Calculated properties

Task: estimate the HSE06 on r²SCAN geometries result for bulk GaSb (F-43m) in which Te substitutes for 6.25% of the Sb (N_Te = 1.1×10²¹ cm⁻³) (periodic impurity array (q = 0), undoped r2SCAN+rVV10 latt. params., w/o SOC) (remark: not checked against measurements).
Answer: number of free electrons per dopant 1 and calculated band gap of the undoped host 0.838 eV

Task: estimate the r2SCAN result for bulk AlSb (F-43m) in which Se substitutes for 6.25% of the Sb (N_Se = 1.1×10²¹ cm⁻³) (periodic impurity array (q = 0), undoped r2SCAN+rVV10 latt. params., w/o SOC) (remark: not checked against measurements; one dopant per cell can't show mixed charge states).
Answer: number of free electrons per dopant 1

Q: What does r2SCAN give for MgZnO2 (Pmc21) with Zr replacing 6.25% of the Mg atoms, i.e. 1.3×10²¹ Zr atoms per cm³ (neutral dopants arranged periodically in an ordered alloy, fixed undoped r2SCAN cell, without spin-orbit interaction) (remark: not checked against measurements)?
A: The number of free electrons per dopant is 2.

Q: What does LAK on r²SCAN geometries give for bulk BAs (F-43m) in which C substitutes for 6.25% of the B (N_C = 2.3×10²¹ cm⁻³) (regularly spaced neutral dopants, constrained to the pristine r2SCAN cell, no SO coupling) (remark: not checked against measurements)?
A: The number of free electrons per dopant is 1.

Task: estimate the HSE06 on r²SCAN geometries result for In2O3 (cubic, Ia-3) with a substitutional Re content of 9.5×10²⁰/cm³ (3.12% of In lattice sites) (ordered array of neutral impurities, 6 nearest-neighbor O, pure host's r2SCAN lattice, local symmetry -3, spin-orbit coupling neglected) (remark: not checked against measurements; one dopant per cell can't show mixed charge states).
Answer: number of free electrons per dopant 1

Task: estimate the LAK on r²SCAN geometries result for Ta_Ga-doped α-Ga2O3 (R-3c) at 3.12% Ga-site occupancy (1.3×10^21 cm^-3) (neutral dopants repeated periodically, r2SCAN lattice constants of the undoped host, site symmetry 1, SOC neglected) (remark: not checked against measurements; another form is close in energy, and other methods may prefer it; one dopant per cell can't show mixed charge states).
Answer: number of free electrons per dopant 1

Q: What does TASK on r²SCAN geometries give for heavily titanium-doped GaN (P63mc, 2.78% of the gallium replaced, 1.2×10²¹ dopant atoms/cm³) (periodic array of neutral dopants, undoped r2SCAN lattice, site symmetry m, no SOC) (remark: not checked against measurements; another form is close in energy, and other methods may prefer it; one dopant per cell can't show mixed charge states; dopant states pin the Fermi level, so the carrier count is an estimate)?
A: The number of free electrons per dopant is 0.06.

Q: What does TASK on r²SCAN geometries give for anatase TiO2 (I41/amd) with Sb on 6.25% of the Ti sites (1.8×10²¹ cm⁻³) (periodic array of neutral dopants, at the undoped r2SCAN lattice, no spin-orbit coupling) (remark: not checked against measurements)?
A: The number of free electrons per dopant is 1.

Q: What does LAK on r²SCAN geometries give for ZnO (space group P6_3mc) doped with 5.9×10²⁰ cm⁻³ of Nb replacing 1.39% of the Zn atoms (periodic array of neutral dopants, undoped r2SCAN lattice, site symmetry m, no SOC) (remark: not checked against measurements; another form is close in energy, and other methods may prefer it; one dopant per cell can't show mixed charge states)?
A: The number of free electrons per dopant is 2.

Q: What does TASK on r²SCAN geometries give for heavily selenium-doped InN (P63mc, 6.25% of the nitrogen replaced, 2.0×10²¹ dopant atoms/cm³) (regularly spaced neutral dopants, constrained to the pristine r2SCAN cell, no SO coupling) (remark: not checked against measurements)?
A: The number of free electrons per dopant is 1.

Task: estimate the LAK on r²SCAN geometries result for InN (space group P6_3mc) doped with 8.9×10²⁰ cm⁻³ of Te replacing 2.78% of the N atoms (regularly spaced neutral dopants, constrained to the pristine r2SCAN cell, no SO coupling) (remark: not checked against measurements).
Answer: number of free electrons per dopant 1

Task: estimate the TASK on r²SCAN geometries result for heavily hafnium-doped GaN (P63mc, 6.25% of the gallium replaced, 2.7×10²¹ dopant atoms/cm³) (regularly spaced neutral dopants, constrained to the pristine r2SCAN cell, no SO coupling) (remark: not checked against measurements).
Answer: number of free electrons per dopant 1

Q: What does TASK on r²SCAN geometries give for In-doped MgZnO2 (Pmc2₁) with 3.12% of the Mg sites replaced by In (6.6×10²⁰ cm⁻³) (neutral dopants arranged periodically in an ordered alloy, fixed undoped r2SCAN cell, without spin-orbit interaction) (remark: not checked against measurements)?
A: The number of free electrons per dopant is 1.

Task: estimate the TASK on r²SCAN+rVV10 geometries result for 2H-MoSe2 (space group P63/mmc) doped with 2.0×10²¹ cm⁻³ iodine occupying 6.25% of the selenium sites (layered bulk, periodic dopants (q = 0), undoped r2SCAN+rVV10 cell, w/o SOC) (remark: not checked against measurements; one dopant per cell can't show mixed charge states).
Answer: number of free electrons per dopant 1

Q: What does r²SCAN on r²SCAN+rVV10 geometries give for hexagonal 2H-WSe2 (P63/mmc) with Se sites 2.08% occupied by Cl (6.7×10²⁰ dopants/cm³) (layered bulk, periodic dopants (q = 0), undoped r2SCAN+rVV10 cell, w/o SOC) (remark: not checked against measurements)?
A: The number of free electrons per dopant is 1.

Q: What does r2SCAN give for crystalline InGaZnO4 (R3m) at a substitutional B doping level of 3.1×10²¹/cm³ (Zn-site fraction 25%) (periodically doped crystal, Ga and Zn segregated by layer, neutral dopants in a C_s configuration, cell held at the pristine r2SCAN size and shape, no spin-orbit interaction) (remark: not checked against measurements; the host is distorted throughout the cell; another form is close in energy, and other methods may prefer it)?
A: The number of free electrons per dopant is 1.

Task: estimate the r2SCAN result for Ge_Ga-doped α-Ga2O3 (R-3c) at 3.12% Ga-site occupancy (1.3×10^21 cm^-3) (regularly spaced neutral dopants, constrained to the pristine r2SCAN cell, no SO coupling) (remark: not checked against measurements).
Answer: number of free electrons per dopant 1

Q: What does TASK on r²SCAN geometries give for InN (space group P6_3mc) doped with 4.5×10²⁰ cm⁻³ of Ge replacing 1.39% of the In atoms (regularly spaced neutral dopants, constrained to the pristine r2SCAN cell, no SO coupling) (remark: not checked against measurements)?
A: The number of free electrons per dopant is 1.

Task: estimate the TASK on r²SCAN geometries result for InSb (F-43m) with Se on 6.25% of the Sb sites (9.0×10²⁰ cm⁻³) (periodic array of neutral dopants, at the undoped r2SCAN+rVV10 lattice, no spin-orbit coupling) (remark: not checked against measurements).
Answer: number of free electrons per dopant 1

Task: estimate the LAK on r²SCAN geometries result for W_Ti-doped cubic SrTiO3 (Pm-3m) at 6.25% Ti-site occupancy (1.0×10^21 cm^-3) (regularly spaced neutral dopants, constrained to the pristine r2SCAN cell, no SO coupling) (remark: not checked against measurements).
Answer: number of free electrons per dopant 2